Computed values

According to DFT-r2SCAN, an O atom (bonded to 3 In and 1 Zn; 3.40 Å from the defect) at an O vacancy holding two H (charge +2; as one H on metal and a hydroxyl; the missing O was bonded to 4 In; nearest metals In at 1.9 Å, In at 2.2 Å, In at 2.3 Å, In at 2.3 Å and Zn at 3.5 Å) in amorphous oxide of In and Zn in the atomic ratio 1:1 (remark: such values missed their lab check; a learned potential made the glass) has a quadrupole coupling C_Q of ¹⁷O of -3.51 MHz and a field-gradient asymmetry η of 0.54.
At the binary-encounter-Bethe (BEB) theory on Hartree-Fock orbitals with an ωB97M-V threshold level, gaseous SiH3(OH) (name: silanol) (remark: not checked against measurements) shows a total electron-impact ionization cross section at 12 eV of 0.0531 Å², a total electron-impact ionization cross section at 15 eV of 0.541 Å², a total electron-impact ionization cross section at 20 eV of 1.82 Å², a total electron-impact ionization cross section at 30 eV of 3.80 Å², a total electron-impact ionization cross section at 50 eV of 5.39 Å² and a total electron-impact ionization cross section at 70 eV of 5.75 Å².
According to LAK on r2SCAN geometries, an O atom (bonded to 1 Ga and 2 Zn; 3.32 Å from the defect) at interstitial H (charge -1; as H on metal; nearest metals In at 1.8 Å, Ga at 2.4 Å, In at 2.6 Å, In at 3.2 Å and Zn at 3.4 Å) in amorphous oxide with a metal composition of In:Ga:Zn = 2:1:1 (remark: such values missed their lab check; a learned potential made the glass; usually not the lowest form at this charge; includes a lasting rearrangement of the glass) has a quadrupole coupling C_Q of ¹⁷O of 5.00 MHz.
At the PBEsol on r2SCAN+rVV10 geometries level, an MFM capacitor at V = 0 (film: Pca21 Hf₀.₅Zr₀.₅O₂ (001), both electrodes: W (110)) (8 cation planes thick, ordered alloy, bcc W strained to fit the film, abrupt single-domain model, polarization counted from cubic fluorite, with 1 O removed for each outermost cation at its top interface) (remark: not checked against measurements) shows a difference between the polarities in the two interfaces' mean electron barrier (polarized up minus down) of -0.69 eV and an energy difference between the polarities (polarized up minus down) of 0.43 J/m².
At the LAK on r2SCAN geometries level, an O atom (bonded to 1 In, 1 Ga and 1 Zn at 1.78 to 2.12 Å) in amorphous oxide with a metal composition of In:Ga:Zn = 1:3:2 (defect-free, quenched sample 2) (remark: such values missed their lab check; a learned potential made the glass) shows a quadrupole coupling C_Q of ¹⁷O of 4.26 MHz.
At the transition-state theory on rev-vdW-DF2//r2SCAN+rVV10 level, the reaction O-H* + HfCp2Cl2 → O-Hf(C5H5)Cl2* + CpH (HfCp2Cl2 = dichlorobis(cyclopentadienyl)hafnium) on TiN(111) capped by 1 ML O in the next-layer N positions, with one in three O bearing H (0.93 nm² cell, gas at 10 Pa) (remark: this method missed its lab check on sticking probabilities; a structure isn't fully relaxed; the path was followed in a higher electronic state; with estimated vibrations) shows a log10 of the net rate per site in s⁻¹, ignoring competing reactions (150 °C) of -12.0, a log10 of the net rate per site in s⁻¹, ignoring competing reactions (250 °C) of -10.3, a log10 of the net rate per site in s⁻¹, ignoring competing reactions (350 °C) of -9.1 and a log10 of the net rate per site in s⁻¹, ignoring competing reactions (450 °C) of -8.2.
At the r2SCAN ΔSCF on r2SCAN+rVV10 geometries level, a surface Al atom (bonded to 6 Ni and 4 Al, and to O of the adsorbate; level with the adsorbate-free surface's top heavy atom; one of 2 alike) beside intact adsorbed OH on bare NiAl(110) (coverage 1.08 per nm²) (remark: its lab check passed, but had no case like this) shows a core-level Al 2p3/2 binding-energy shift (relative to the substrate's own line) of 0.49 eV, an initial-state part of the Al 2p3/2 shift (relative to the substrate's own line) of 0.62 eV and a final-state (screening) part of the Al 2p3/2 shift (relative to the substrate's own line) of -0.13 eV.
According to RPBE//rev-vdW-DF2, the reaction Ir(MeCp)(cod)* → Ir(cyclo[C(CH2)CHCHCHCH])(cod)* + H* on Ir(211) (cod: 1,5-cyclooctadiene) (remark: this method puts whole depositions too far uphill) has a reaction energy (each species adsorbed separately) of -0.77 eV.
According to DFT-r2SCAN, HfO2 (space group P21/c) (baddeleyite structure, axes a < b < c, β = 100°, in compression along [100], other stresses relaxed) has a volume change (at 0.8% compressive strain) of -0.4 %, a volume change (at 2% compressive strain) of -1.1 %, a volume change (at 4% compressive strain) of -2.2 %, a volume change (at 6% compressive strain) of -3.4 %, a volume change (at 8% compressive strain) of -4.5 % and a volume change (at 10% compressive strain) of -5.5 %.
At the PBEsol (partly with r2SCAN force constants) + T-matrix and Boltzmann transport level, Si(In) in indium arsenide InAs (charge +1, no free-carrier scattering, 1e20 defects/cm³) (remark: the same calculation in r2SCAN missed its lab check on dopants that give free carriers; the defect's scattering is probably a little low; the host's gap nearly or wholly closes in this functional) shows a lattice thermal conductivity at 300 K (with only the defect's force-constant change) of 16.5 W/(m K).
According to HSE06 on r2SCAN geometries, an In atom (bonded to 5 O; 3.48 Å from the defect) at an O vacancy (charge +2; the missing O was bonded to 3 In and 1 Ga; nearest metals Ga at 2.1 Å, In at 2.5 Å, In at 2.5 Å, In at 2.6 Å and Zn at 2.8 Å) in amorphous oxide with a metal composition of In:Ga:Zn = 4:1:1 (remark: such values missed their lab check, which had only other elements; a learned potential made the glass; the sign means little, as η is near 1) has a quadrupole coupling C_Q of ¹¹⁵In of -205 MHz.
At the r2SCAN on r2SCAN+rVV10 geometries level, the reaction Si-H + HCl → Si-Cl + H2 of one molecule with one Si-H bond in hydrogenated amorphous silicon carbonitride (SiCN:H) with 39% H (modelled as Si36N22C28H54) (at one 1.49 Å bond picked as typical, with the attacked Si bonded to 1 H, 2 N and 1 C, and the leaving H to 1 Si) (remark: barely checked against measurements; the glass is a bond-switching model; probably about 0.2 eV too low, to judge by coupled cluster on molecules) shows a transition-state energy (relative to the free gas and the empty glass) of 1.58 eV and an activation barrier (from the molecule's lowest state beside the bond) of 1.61 eV.
At the vdW-DF2 level, Al(CH3)2Cl/Au(111) (clean surface) (coverage 0.86 per nm², intact) (remark: the same calculation in r2SCAN+rVV10 missed its lab check; the real surface's reconstruction is left out) shows an adsorption energy (against half a free [AlMe2Cl]2 molecule) of -0.06 eV.
At the transition-state theory on rev-vdW-DF2//r2SCAN+rVV10 level, the reaction H* + H* → H2(g) (recombinative desorption) with one atom from each of two neighbouring top atoms that aren't dimerised (SiH-H and SiH-H) on H-passivated Si(001)-(2×1) (2.36 nm² cell) (remark: r2SCAN+rVV10 missed its lab check on barriers; a lower path may exist) shows a log10 of the rate constant of crossing the barrier in s⁻¹ (400 °C) of -5.5, a log10 of the rate constant of crossing the barrier in s⁻¹ (600 °C) of -1.2, a log10 of the rate constant of crossing the barrier in s⁻¹ (800 °C) of 1.6 and a log10 of the rate constant of crossing the barrier in s⁻¹ (1000 °C) of 3.4.
At the r2SCAN-D4//ωB97X-D3(BJ) level, the removal of C₂H₄ from gaseous GeCl₂(C₂H₄) to leave GeCl₂ (remark: not checked against measurements) shows a bond dissociation energy at 0 K of 0.29 eV.
At the RPBE ΔSCF on r2SCAN+rVV10 geometries level, a Br atom (bonded to Ta; Br-Ta 2.42 Å; one of 3 alike) of gaseous tantalum pentabromide (TaBr5) (isolated molecule) (remark: its lab check passed, but lacked some of these elements) shows a core-level Br 3d5/2 binding energy (from the vacuum level, calibrated to one measured line) of 76.07 eV and a core-level Br 3d5/2 binding-energy shift (relative to Br bonded to H in gaseous HBr) of -1.29 eV.
According to scalar-relativistic MP2, an isolated pair of neutral Tc and Ru atoms (lowest electronic state found, head-on collision, by centre-of-mass energy) (remark: not checked against measurements; far from CCSD(T), as second order isn't enough) has a distance of closest approach (at 1 eV) of 1.555 Å, a distance of closest approach (at 3 eV) of 1.527 Å, a distance of closest approach (at 10 eV) of 1.448 Å and a distance of closest approach (at 30 eV) of 1.312 Å.
At the BEEF-vdW on rescaled rev-vdW-DF2 geometries level, a single F dopant replacing a host atom 2.2 Å under the Rh(111) surface (remark: the same calculation in rev-vdW-DF2 missed its lab check on pure metals) shows a substitution energy (F taken from gaseous HF minus ½ H2, Rh returned to solid Rh) of 3.44 eV and a segregation energy (from the like site 4.3 Å deep, negative if this site is favored) of -0.23 eV.
According to optB86b-vdW, a van der Waals stack of 4 WSe₂ monolayers in the sequence AbA–BaB–AbA–BaB (sites lettered from the bottom, anions in capitals) (remark: not checked against measurements) has a lattice constant (fixed at the lone layer's) of 3.297 Å, an interlayer binding energy (per interface) of 25.40 meV/Å², an electrostatic potential step (vacuum above minus below) of 0.0 mV and an out-of-plane 2D polarization (positive upward) of 0.000 pC/m.
According to r2SCAN+rVV10, the (100) surface of monoclinic (P21/c) Hf0.5Zr0.5O2 (bare, lowest termination found) (remark: not checked against measurements) has a surface energy of 2.06 J/m².
At the scalar-relativistic CCSD(T) level, an isolated P⁰–Ti⁰ atom pair (lowest electronic state found, relative to the separate atoms) (remark: not checked against measurements; less sure, as one determinant describes the pair poorly) shows an interaction energy (1.6 Å apart) of 2.526 eV and an interaction energy (2 Å apart) of -2.161 eV.
At the r2SCAN+rVV10 level, the reaction F* + SiF3* → SiF4 (ligand's removal by a reducing agent's fragment; following SiF4 → SiF3* + F*; the grafted Si is bonded to three Mo of the surface) on pristine Mo(110) surface (1.12 nm² cell) (remark: not checked against measurements; a higher saddle may lie on the way) shows an activation barrier of 0.72 eV, a reverse barrier (from the adsorbed products) of 0.12 eV and an overall barrier (largest rise from any state to a later one, desorption included) of 1.46 eV.
According to r2SCAN+rVV10//rev-vdW-DF2, scission of CHC* into C2* and H* on the (011) face of PtSi terminated by Si (axes b < a < c) (remark: not checked against measurements) has a reaction energy (each species adsorbed separately) of 0.77 eV.
At the LC-ωPBE-D3(BJ)/SMD//B3LYP-D4 level, HF₂⁻-mediated Si–O bond scission in the SiO₂ model cluster Si(OSiH₃)F₂-OSiH₃ in water (3 further explicit waters, etchant at 1 mol/L, associative path) (remark: this method missed its lab check; the change with temperature is unreliable) shows a log10 of the Eyring rate per bond in s⁻¹ (80 °C, 1 mol/L of etchant) of 6.1.
According to HSE06-D3(BJ)//r2SCAN+rVV10, the reaction SiH3CH3(g) → SiH2CH3* + H* (dissociative adsorption) at the two atoms of one dimer (bare Si and bare Si) on clean Si(001)-(2×1) with one Sb atom in the nearest equivalent top-layer site not bonded to the reaction site (2.36 nm² cell) (remark: not checked against measurements) has an adsorption energy before reaction (negative if bound) of -0.66 eV and a reaction energy (from the separated reactants to the product) of -2.54 eV.
According to DFT (LDA), ZrO₂ in the polar orthorhombic Pca2_1 structure with La replacing 6.25% and Si replacing 3.12% of the cations, charge-balanced by vacancies on 1.56% of the O sites (stress-free, one quasi-random Zr29La2SiO63 cell, lowest unconstrained path found for polarization reversal in 32 formula units) (remark: not checked against measurements; its saddle is one of uniform reversal) has a switching barrier of 23.8 meV per formula unit.
According to r2SCAN+rVV10, Ca-Si co-doped wurtzite AlN with 25% Ca and 25% Si on the cation sites (stress-free, one quasi-random Al24Ca12Si12N48 cell, single domain) (remark: not checked against measurements) has an elastic constant C11 of 271 GPa, an elastic constant C12 of 125 GPa, an elastic constant C13 of 106 GPa, an elastic constant C33 of 263 GPa and an elastic constant C44 of 86 GPa.
At the DD-PBE0 on HSE06 geometries level, V(O)-Hᵢ in monoclinic ZrO₂ (space group P2₁/c, no. 14) (charge -2, spin 1/2, on the O site with 4 Zr at a mean 2.21 Å, about C1 symmetry, nucleus: Zr with 6 O at 2.08 to 2.27 Å, 3.44 Å from the atom with the most spin) shows a net spin on the atom (in its Voronoi cell) of 0.125 electrons.
According to r2SCAN+rVV10, SiH₂Cl₂ adsorbed on H-terminated 4H-SiC(0001), with one H on each top Si atom (coverage 1.02 per nm², intact) (remark: not checked against measurements) has an adsorption energy (negative if bound) of -0.24 eV.
According to r2SCAN with half a core hole, an O atom (neighbours Zn at 1.95 Å (which has 4 O), Zn at 2.07 Å (4 O), Zn at 2.08 Å (4 O), In at 2.11 Å (5 O); 2.44 Å from the defect) at an O vacancy (charge 0; the missing O was bonded to 3 In and 1 Zn; nearest metals In at 2.0 Å, In at 2.0 Å, In at 2.7 Å, Zn at 2.7 Å and Zn at 2.9 Å) in amorphous oxide of In and Zn in the atomic ratio 1:3 (remark: such values missed their lab check; a learned potential made the glass; it may ionize in a larger cell) has a shift of the onset of the O K-edge absorption (relative to the same atom without the defect) of -0.18 eV and a shift of the centroid of the O K-edge absorption (relative to the same atom without the defect) of -0.37 eV.
At the ωB97M-V//ωB97X-D3(BJ) level, the gas-phase dissociative ionization e⁻ + 4-ClC6H4NH2 → C6H5ClN (SMILES [NH]c1ccc(Cl)cc1) + H⁺ + 2 e⁻ (parent molecule: 4-chloroaniline) shows a thermochemical threshold energy at 0 K of 17.32 eV.
At the scalar-relativistic r2SCAN level, an isolated Ni⁰–Ba⁰ atom pair (lowest electronic state found, spin-unrestricted) shows an expectation value of S² (1.3 Å apart) of 0.00, an expectation value of S² (1.4 Å apart) of 0.00, an expectation value of S² (1.5 Å apart) of 0.00, an expectation value of S² (1.6 Å apart) of 0.00, an expectation value of S² (1.8 Å apart) of 0.00 and an expectation value of S² (2 Å apart) of 0.00.